Simulation summary

* thermal ALD Ru from Ru(p-cymene)(chd) with successive O2 and H2 exposures on Ru(10-11), doses: 10 Pa for 2 s then 100 Pa for 10 s then 100 Pa for 10 s, with 5 s purges, chd: 1,3-cyclohexadiene, cymene: p-cymene: a mean-field microkinetic model on RPBE//rev-vdW-DF2 (worse than guessing on published processes) (remark: this model missed its lab check; the model has no sink for the precursor's carbon, so any that stays limits growth; saturation is unsure, as dense layers rebuild the surface; etching; that may be false, as this functional puts deposition too far uphill) net Ru growth per cycle (300 °C) -0.22 atoms/nm²